r2SCAN+D3(BJ) predicts that rhombohedral bismuth(III) iodide has a me* of 0.58 m_0.
PET-OMat-S (machine-learned potential) predicts that Ni1 Ru1 Si2 (P2₁, monoclinic) has a K0 of 211 GPa.
HSE06@PBE gives the (11-20) surface of Pb2SSe (R-3m) (8.5 Å film) an ionization potential of 5.00 eV.
MACE-MPA-0+D3(BJ) (machine-learned potential) gives the (001) surface of TiGe2O6 (C2) (5.8 Å film) a surface energy γ of 1.49 J/m^2.
PBE+D3 predicts that In6Se3Te2S (Cm) (remark: doubtful: it includes the strain energy of another functional's geometry) has a mixing energy relative to In₂SeS and In₂SeTe in the R3m structure of -3.948 meV atom⁻¹.
LDA (VWN) predicts that P substituting for C (next to 6 Zr) in Zr4Nb2C3N3 (P-3m1) (16.7% P) has a DOS near EF (about ±0.4 eV) of 0.321 states/eV per atom.
DFT-PBE gives the (11-20) surface of Cs2PdC2 (P-3m1) (5.8 Å film) an ionization potential of 1.52 eV.
DFT-PBEsol gives the C2 Hf1 Si1(11-20) surface (P6₃mc, hexagonal) (slab thickness = 8.4 Å) a calculated electronic band gap of 0.54 eV.
DFT-PBE gives the sodium yttrium oxide(11-20) surface (R-3m, rhombohedral) (slab thickness = 3.4 Å) a surface energy γ of 1.09 J/m^2.
DFT-HSE06 predicts that Al1 In1 O6 Sc2 (R3, rhombohedral) has a calculated electronic band gap of 5.15 eV.
DFT-PBE gives a (0001) film of LaCl3 (about 9 Å thick, with Br for the outermost Cl) an electron affinity (EA) of 3.71 eV.
DFT-PBEsol gives the Ag1 As1 Br1 Ga1(010) surface (Cc, monoclinic) (slab thickness = 4.2 Å) an average distance from each atom to its closest neighbor of 2.440 Å, a geometric slab thickness excluding atomic radii of 2.708 Å and a smallest interatomic separation of 2.387 Å.
SevenNet-0+D3(BJ) (machine-learned potential) gives Cd1 Hg5 S5 Se1 (Pm, monoclinic) a highest phonon frequency at q = 0 for the cell used in the calculation of 277.9 cm^-1 and a mixing energy relative to CdHg₅S₆ and CdHg₅Se₆ in the Pm structure of 6.231 meV atom⁻¹.
DFT-PBEsol predicts that the (100) surface of FeCo2Ni2 (C2/m) (14.2 Å film) has an average distance from each atom to its closest neighbor of 2.411 Å, a geometric slab thickness excluding atomic radii of 13.21 Å and a smallest interatomic separation of 2.356 Å.
DFT-PBEsol gives BaSr3Sn4O12 (P-42m) (remark: doubtful) a reciprocal of the direction-averaged inverse hole effective mass of 2.362 m_0.
DFT-PBE predicts that the Ga1 N2 Sc1(10-10) surface (R-3m, rhombohedral) (slab thickness = 5.4 Å) (remark: doubtful: the cells may differ in a second way, such as a distortion that only some of them made, so their differences needn't come from the stated change) has a geometric slab thickness excluding atomic radii of 7.732 Å.
DFT-PBEsol gives ZrTi2N3 (C2/c) an atomic volume of 10.2 A^3/atom.
DFT (LDA) gives the B4 Fe2 Mo1(001) surface (Immm, orthorhombic) (slab thickness = 12.5 Å) a workfunction of 4.77 eV.
rVV10 gives S4 Sn1 V1 (C2/m, monoclinic) a DOS near EF (about ±0.2 eV) of 0.471 states/eV per atom, a spin polarisation of the electronic states near the Fermi level of 58.80 % and a largest on-site spin moment of 0.706 μB.
HSE06@PBE predicts that a neutral vacant In site (VIn) in Al1 Ga1 In1 N3 (Imm2, orthorhombic) (simulation box of 30 atoms) has a calculated widest DOS gap near the Fermi level EF of 0.656 eV, a calculated energy of the lowest unoccupied state relative to the highest occupied state of 0.567 eV, a total magnetic moment per cell of 3 μB and a largest on-site spin moment of 0.234 μB.
HSE06@PBE gives the Ca1 F4 Zn1(001) surface (I4₁/a, tetragonal) (slab thickness = 5.5 Å) a calculated minimum direct energy gap of 7.550 eV.
DFT (LDA) predicts that a nanosheet of Ga1 In1 Se2 (P6₃mc, hexagonal) (2L) (remark: doubtful) has an electron affinity (EA) of 4.73 eV.
RPBE+D3 gives the L12 LiAu₃(111) surface (slab thickness = 9.2 Å) a workfunction of 4.04 eV.
DFT-PBE predicts that SiGeO4 (P1) has a calculated widest DOS gap near the Fermi level EF of 4.138 eV and a calculated energy of the lowest unoccupied state relative to the highest occupied state of 4.138 eV.
SCAN predicts that the anti-CdCl2-type cesium monoxide(11-20) surface (R-3m, rhombohedral) (slab thickness = 10.3 Å) has a calculated electronic band gap of 1.06 eV. In experiments on Cs2O (R-3m), the band gap is 2.0 eV (n-type).
DFT-PBE gives the Ge3 Si2 Sn1(010) surface (Imm2, orthorhombic) (slab thickness 12.3 Å, H-passivated) an electron affinity (EA) of 3.63 eV.
DFT-PBE gives the Al4 Os1 Ru1(100) surface (C2/m, monoclinic) (slab thickness = 8.4 Å) a workfunction of 3.19 eV.
DFT-PBEsol predicts that the indium metal(001) surface (Cmce, orthorhombic) (slab thickness = 7.6 Å) has a calculated electronic band gap of 0.00 eV. When bulk In (I4/mmm) is measured, the band gap is 0 eV (a metal, no gap).
DFT-PBE predicts that the (010) surface of VPtNi (Imm2) (3.7 Å film) has a surface energy γ of 2.66 J/m^2.
DFT-PBE predicts that a neutral vacant In site (VIn) (next to 1 As and 3 P) in As1 Ga2 In2 P3 (R3m, rhombohedral) (simulation box of 32 atoms) (remark: doubtful: the moment doesn't fit the electron count, so bands are partly filled on this k-mesh) has a total magnetic moment per cell of 0.643 μB and a largest on-site spin moment of 0.052 μB.
DFT-PBEsol gives substitutional Bi on the Ge site (BiGe) in C2 Ge1 Si3 (P3m1, trigonal) (substituted fraction x = 1/4) a cell length a of 3.307 Å, a c-axis lattice parameter of 8.979 Å, an average distance from the impurity site to the 3 nearest atoms of 2.324 Å and a per-atom volume change ΔV/V0 of 2.782 %.
r2SCAN+D3(BJ) predicts that a nanosheet of Bi1 Sb1 Se1 Te2 (Pm, monoclinic) (1 ML) has a reciprocal of the direction-averaged inverse hole effective mass of 0.460 m_0.